First-principles data

| formula | system | functional | remark | result |
|---|---|---|---|---|
| amorphous In-Ga-Zn oxide (In:Ga:Zn = 1:1:2) | In atom (bonded to 5 O; 3.02 Å from the defect) at interstitial H (charge +1; as a hydroxyl; nearest metals Zn at 2.4 Å, In at 2.6 Å, In at 2.7 Å, Zn at 2.9 Å and Zn at 3.0 Å) | LAK on r2SCAN geometries | such values missed their lab check, which had only other elements; a learned potential made the glass | ¹¹⁵In quadrupole coupling C_Q (eQV_zz/h) 213 MHz |
| alpha-gallium nitride | beryllium-on-gallium substitution complexed with fluorine in an interstitial position, charge -1, spin 1/2, about Cs symmetry, nucleus: Ga with 4 N at 1.92 to 1.96 Å, 1.92 Å from the atom with the most spin, mean of 2 alike | PBEsol on HSE06 geometries | - | ⁶⁹Ga quadrupole coupling constant 18.5 MHz; Voronoi spin population of the atom -0.003 electrons |